Computed values

compound; space group; functional; valence-band-edge spin splitting calculated with r²SCAN [meV]; r2SCAN k-linear spin-splitting coefficient at the VBM [eV Å]; Rashba character of the spin texture around the valence band maximum in r²SCAN [%]; CB-edge spin splitting Δc from r2SCAN [meV]; coefficient of the k-linear term in the conduction-band-edge spin splitting calculated with r2SCAN [eV Å]
Sr12PbBi5PtSc5O36; #1; r2SCAN with spin-orbit coupling; 1; 0.02; 0.00; 0.000; 0.01